DFT results

amorphous phase of InGaZnO<sub>4</sub> (270 K/ps quench), In atom (neighbours O at 2.01, 2.11, 2.15, 2.19 and 2.37 Å; nearest metal Ga at 3.00 Å; 2.38 Å from the defect) at an O vacancy (charge +2; the missing O was bonded to 1 In, 1 Ga and 2 Zn; nearest metals Ga at 2.2 Å, In at 2.4 Å, Zn at 2.7 Å, Zn at 2.9 Å and Ga at 3.3 Å) by LAK on r²SCAN geometries (remark: such values missed their lab check, which had only other elements; a learned potential made the glass; the sign means little, as η is near 1) -> quadrupole coupling constant C_Q of ¹¹⁵In 363 MHz, electric field gradient asymmetry parameter 0.99